Computed values

DFT-r2SCAN gives Sr7In (space group Pnma) a volume of 51.5 Å³/atom.
DFT-r2SCAN gives cubic Al<sub>7</sub>Cu<sub>16</sub>Nd<sub>6</sub> (space group Fm-3m) a shear modulus of 44 GPa and a Young's modulus of 114 GPa.
DFT-r2SCAN gives orthorhombic CrLaSi<sub>2</sub> (space group Cmcm) (elements: metals) an energy of the cheapest swap of two unlike atoms of 1.58 eV.
PET-MAD, by classical dynamics at 300 K predicts that cubic NiP<sub>2</sub> (space group Pa-3) (temperature: 1600) has a linear thermal expansion at 300 K in dynamics under a universal potential of 7.1 10⁻⁶/K.
DFT-r2SCAN predicts that 3R-InAgO<sub>2</sub> has a magnetic moment of 0.00 μB/atom.
DFT-HSE06 gives Mg4Sb2O9 (space group P-3c1) (carriers: electrons) a least vertical distance from the electrons' band to the next, near its edge, in HSE06, up to 5 eV of 0.64 eV.
DFT-r2SCAN predicts that hexagonal Ho<sub>14</sub>Si<sub>3</sub>As<sub>13</sub> (space group P-6m2) has a bulk modulus of 85 GPa.
DFT-r2SCAN predicts that PrPaO4 (space group Pbcm) has a density of 8.04 g/cm³ and an energy above competing phases of 195 meV/atom.